Simulation summary

[DD-PBE0 on HSE06 geometries] wurtzite GaN (P6_3mc), S–Cd complex (S(N)–Cd(Ga)), charge +1, spin 1/2, about C1 symmetry, nucleus: Cd with 3 N at 2.10 to 2.21 Å and 1 S at 2.40 Å, part of the defect, 2.21 Å from the atom with the most spin (remark: the isotropic part lacks core polarization): isotropic part of the hyperfine interaction with cadmium-111 = 380 MHz, axial part (A∥ − a_iso)/2 of the cadmium-111 hyperfine interaction = -40.2 MHz
[DFT-r2SCAN] normal Ge–Ge bond carrying 2 additional F atoms close to the interface of GeO2 on Ge(001), z = 1.1 Å into Ge, with z = 0 at interface 1 (remark: one site in one model; shallow levels aren't counted): thermodynamically stable charge state across the entire band gap of Ge = 0.00 e
[DFT-HSE06] monoclinic ZrO2 (P2_1/c), substitutional Ni on the Zr site (Ni(Zr)), charge +1, spin 1/2, about C1 symmetry, nucleus: O with 3 Zr at 2.05 to 2.19 Å, 2.83 Å from the atom with the most spin (remark: a lower, rearranged state exists): ¹⁷O Fermi contact term = -5.69 MHz, ¹⁷O anisotropic HFCC A_aniso (A∥ = A_iso + 2A_aniso) = -4.94 MHz, nuclear quadrupole coupling constant of ¹⁷O = 1.03 MHz, asymmetry parameter of the electric-field-gradient (EFG) tensor = 0.81, atomic spin population (Voronoi partitioning) = 0.026 electrons, l = 0 projected spin population in the atom's PAW sphere = 0.001 electrons
[RPBE] Si diffusion along the Σ5(210)[001] symmetric tilt GB in bcc W (remark: the same calculation in r2SCAN missed its lab check; may depend on the cell's width): diffusion barrier of the Si_WV_W pair along [001] = 2.03 eV, diffusion barrier of the Si_WV_W pair along [1-20] = 3.11 eV, silicon interstitial or interstitialcy migration barrier in the [001] direction = 1.28 eV
[DFT-r2SCAN] non-crystalline In-Ga oxide of metal composition In:Ga = 2:1, 108 O atoms, quenched structure 3, no defects (remark: such values missed their lab check; a learned potential made the glass): mean absolute ¹⁷O NQCC (C_Q) over all O nuclei = 3.56 MHz, ⟨abs(C_Q)⟩ of ¹⁷O over the 52 sites with 3 metal–O bonds each = 4.76 MHz, ⟨abs(C_Q)⟩ of ¹⁷O over the 54 sites with 4 metal–O bonds each = 2.46 MHz
[PBEsol on r2SCAN+rVV10 geometries] shorted FeCAP made of (001)-oriented Pca21 Hf0.5Zr0.5O2 and (100)-oriented, oxygen-terminated RuO2 electrodes, 8 cation planes thick, ordered alloy, rutile RuO2 strained to fit the film, abrupt single-domain model, polarization counted from cubic fluorite, with 1/2 O added for each outermost cation at its top interface, polarized toward the top interface (remark: not checked against measurements; the reference film became distorted at an interface; includes any change in the interface's reconstruction): formation energy of the O-rich interface from the stoichiometric one, referenced to O2 at 0 K without correction = -0.63 eV per O added
[B3LYP-D4/C-PCM with 12 explicit outer waters] aqueous species Cu(C6H5N3)2(H2O)2⁺, tetrahedral, singlet, ligand bound by 2 ring N, protonated at ring N ×2; ligand, in any protonation state: benzotriazole: d_av(Cu–N_ring) = 1.995 Å, average Cu–OH₂ bond length = 2.231 Å, number of hydrogen bonds accepted from the solute by outer-shell water molecules = 5, number of H-bonds accepted from outer-shell waters = 3
[DFT-r2SCAN] non-crystalline In-Ga oxide of metal composition In:Ga = 1:5, Ga atom (bonded to 5 O; 3.02 Å from the defect) at interstitial H (charge +1; as a hydroxyl; nearest metals Ga at 2.2 Å, Ga at 2.5 Å, In at 2.6 Å, Ga at 2.8 Å and Ga at 3.0 Å) (remark: not checked against measurements; a learned potential made the glass; without the cell's charged background, about 0.2 eV higher per unit of positive charge; with the core hole its sign may differ): initial-state Ga 1s core-level shift (CLS) from the mean Ga binding energy in the defect-free film = -0.07 eV, change in the atom's initial-state Ga 1s binding energy on introducing the defect = 0.17 eV